DFT results

Formula & Case & Functional & Remark & Result \\
\hline
amorphous InGaZnO4 of low density (4.75 g/cm³) & O atom (bonded to 2 Ga and 1 Zn at 1.81 to 1.88 Å), defect-free, quenched sample 2 & r²SCAN & such values missed their lab check; a learned potential made the glass & NQCC C_Q for ¹⁷O 6.25 MHz; asymmetry η$_{Q}$ of the quadrupole coupling tensor 0.28 \\
amorphous 2:1:1 indium-gallium-zinc oxide & O atom (bonded to 2 In and 2 Zn; 3.17 Å from the defect) at an O vacancy holding one H (charge +1; as H on metal; the missing O was bonded to 2 In and 2 Zn; nearest metals Zn at 2.0 Å, In at 2.2 Å, In at 2.2 Å, Zn at 2.5 Å and Zn at 3.5 Å) & HSE06 on r2SCAN geometries & such values missed their lab check; a learned potential made the glass & NQCC C_Q for ¹⁷O 1.28 MHz \\